r2SCAN gives CaLa2Ag (Immm) an E_form of -0.09 eV/atom.

r2SCAN gives Ba2Zn3SnGe4 (P-4m2) a color coordinate L* of 79, an a* value of 1, a CIE 1976 b* coordinate of -2 and a C* (CIELAB color) of 2.

r2SCAN+rVV10 predicts that AgBi2TeS3 (R-3m) has an Ag–S nearest-neighbor distance of 2.47 Å, a Bi–S nearest-neighbor distance of 2.78 Å and an Ag–Te nearest-neighbor distance of 2.90 Å.

r2SCAN predicts that Sn2ZrSc3 (P-4m2) has an electronic density of states N(EF) with SO coupling of 0.26 per eV per atom.

r2SCAN+rVV10 gives BaAg2Te2 (Pnma) an average Bader volume of Ag of 22.2 Å3, an average Bader volume of Ba of 28.8 Å3 and an average Bader volume of Te of 37.6 Å3.

r2SCAN gives CaReO4Cl·2H2O (Cmcm) a Vzz at the Cl nucleus of -3.27 ×10²¹ V/m², an asymmetry parameter of the electric field gradient at Cl of 0.57, a magnitude of the Cl quadrupole coupling constant of 6.45 MHz and a highest Cl NQR frequency of 3.40 MHz.

r2SCAN predicts that Ga3Cu4PdSr2 (P-4m2) has a number of electrons in occupied 4d states per Pd atom of 9.5, an EF-referenced center of mass of the occupied Pd 4d partial DOS of -2.78 eV, a number of electrons in occupied 3d states per Cu atom of 9.7, an EF-referenced center of mass of the occupied Cu 3d partial DOS of -3.12 eV, a number of electrons in occupied 4s states per Ga atom of 1.5 and an EF-referenced center of mass of the occupied Ga 4s partial DOS of -6.25 eV.

r2SCAN+rVV10 gives SrGaBi2 (P4/nmm) a Ga–Bi nearest-neighbor distance of 2.90 Å, a Bi–Bi nearest-neighbor distance of 3.40 Å and a Sr–Bi nearest-neighbor distance of 3.50 Å.